orthorhombic MoReS2Te2 in No. 44, As_{S} (next to 2 Mo and 1 Re), sublattice concentration 1/8 by PBE (remark: doubtful: it includes the strain energy of another functional's geometry) -> substitution energy 1.3 eV